Task: estimate the r2SCAN ΔSCF on r2SCAN+rVV10 geometries result for an N atom (bonded to 2 C and Zr, and to Ti of the surface; one of 3 alike) of intact adsorbed Zr(NMe2)4 on bare TiN(100) (coverage 0.86 per nm²) (remark: its lab check passed, but had no case like this).
Answer: N 1s CLS in the initial-state approximation, relative to the substrate peak 0.70 eV